DD-PBE0 + transition-state theory with r²SCAN prefactors run on oxygen vacancy in 1:1:4 amorphous In-Ga-Zn oxide (In:Ga:Zn cation ratio), mean over samples (remark: a learned potential made the glass; not checked against measurements) finished: log₁₀ D_eff (cm² s⁻¹) at 100 °C, accounting for trapping in charge state 0, with the Fermi level at the conduction-band minimum = -28.1, log₁₀ D_eff (cm² s⁻¹) at 200 °C, accounting for trapping in charge state 0, with the Fermi level at the conduction-band minimum = -22.2, log₁₀ D_eff (cm² s⁻¹) at 300 °C, accounting for trapping in charge state 0, with the Fermi level at the conduction-band minimum = -18.4, log₁₀ D_eff (cm² s⁻¹) at 400 °C, accounting for trapping in charge state 0, with the Fermi level at the conduction-band minimum = -15.7
HSE06 (relaxed in HSE06) + transition-state theory with r²SCAN prefactors run on interstitial H in amorphous In-Ga-Zn oxide (In:Ga:Zn = 4:2:3), 168-atom sample no. 1 (remark: a learned potential made the glass; the activation energy is too high, to judge by measurements) finished: log10 D (cm²/s) at 100 °C, q = +1 = -21.2, log10 D (cm²/s) at 200 °C, q = +1 = -16.7, log10 D (cm²/s) at 300 °C, q = +1 = -13.8, log10 D (cm²/s) at 400 °C, q = +1 = -11.8